Simulation summary

Crystal  Space group  System  Functional  Remark  Result
Hf3NiSi3  C2/m, No. 12  Zn_Ni, 1-in-6 replacement  GGA-PBEsol  doubtful: the average over energy may be far from the value at the Fermi level itself, and can even change the other way  DOS within ~0.4 eV of EF 0.415 states/eV per atom
(100) tetragonal double perovskite Ba2YTaO6 surface  -  5.9 Å thick  r²SCAN+D3(BJ)-ATM  -  surface energy 1.23 J/m2